Computed values

DFT (PBEsol) gives LaYRuPd (#216) a DOS near EF (about ±0.2 eV) of 0.594 states/eV per atom, an avg. Fermi velocity vF of 3.570 10⁵ m/s, a GH of 23.09 GPa, a Young's modulus E in the Hill approximation of 64.38 GPa, a C11 of 135.5 GPa and a C12 of 84.34 GPa. DFT (PBEsol) gives AuAlSnS4 (I-4) a hole effective mass (harmonic mean over directions) of 0.389 m0, a GH of 14.90 GPa, a Young's modulus E in the Hill approximation of 39.42 GPa, a C11 of 51.13 GPa and a C12 of 23.87 GPa.